A surface O atom (bonded to H and Si, and to Mo of the adsorbate; donating an H bond to O; 0.2 Å above the adsorbate-free surface's top heavy atom) beside intact adsorbed MoOCl4 on silanol-terminated α-quartz SiO₂(0001) slab (geminal SiOH: 9.7 nm⁻²) (θ = 0.70 nm⁻²) was studied in r2SCAN+rVV10, where its bond length O-H equals 0.98 Å, its bond length O-Si equals 1.66 Å, its bond length O-Mo (to the adsorbate) equals 2.47 Å and its hydrogen-bond length from H to its acceptor (donated to O) equals 1.92 Å. A surface O atom (bonded to H and Al, and to Si of the adsorbate; 0.1 Å below the adsorbate-free surface's top heavy atom) beside intact adsorbed SiMeCl3 on amorphous Al2O3 with 7.2 OH per nm² (coverage 0.90 per nm²) was studied in r2SCAN+rVV10 (remark: one small patch, and a learned potential made the glass; the surface is metastable, as it has a lower form; at best metastable, as a reacted form is lower; a bond of the surface opens), where its bond length O-H equals 0.98 Å, its bond length O-Al equals 1.88 Å and its bond length O-Si (to the adsorbate) equals 1.73 Å. A surface O atom (bonded to H and Zn, and to Ga of the adsorbate; donating an H bond to O; 0.5 Å above the adsorbate-free surface's top heavy atom) beside the adsorbed product of the step O-H* + GaEt3 → O-GaEt2* + C2H6 on hydroxylated wurtzite ZnO(0001) (5.6 bridging OH/nm²) (θ = 0.92 nm⁻²) was studied in r2SCAN+rVV10 (remark: the slab has an unscreened polarization field; the product may have lower forms), where its bond length O-H equals 0.97 Å, its bond length O-Zn equals 1.98 Å, its bond length O-Ga (to the adsorbate) equals 1.97 Å and its hydrogen-bond length from H to its acceptor (donated to O) equals 2.16 Å. Within r2SCAN+rVV10, a surface O atom (bonded to H and Zr, and to C of the adsorbate; 0.7 Å above the adsorbate-free surface's top heavy atom) beside intact adsorbed hexafluoroacetylacetone (enol) on hydroxylated monoclinic ZrO₂ (1̄11) facet with 4.5 μ-OH groups per nm² (θ = 0.75 nm⁻²) (remark: at best metastable, as a reacted form is lower; a bond of the surface opens) is found to have a bond length O-H of 0.97 Å, a bond length O-Zr of 2.42 Å and a bond length O-C (to the adsorbate) of 1.47 Å. Within r2SCAN+rVV10, an O atom (bonded to H and C, and to Hf of the surface) of intact adsorbed EtOH on amorphous HfO₂ with a surface OH density of 6.7 nm⁻² (θ = 0.84 nm⁻²) (remark: one small patch, and a learned potential made the glass) is found to have a bond length O-H of 0.97 Å, a bond length O-C of 1.45 Å, a bond length O-Hf (to the surface) of 2.40 Å and a height above the adsorbate-free surface's top heavy atom of -1.4 Å.